Q: What does HSE06 hybrid DFT give for CaGa2O7Sb2 (R32) (remark: or more)?
A: The effective mass m* of electrons along the axis of largest mass from the HSE06 hybrid functional is 50 m_0.

Q: What does HSE06 hybrid DFT give for AgLa4O7 (P-1) (carriers: electrons) (remark: or more, without spin-orbit coupling)?
A: The effective mass m* of electrons along the axis of largest mass from the HSE06 hybrid functional is 50 m_0.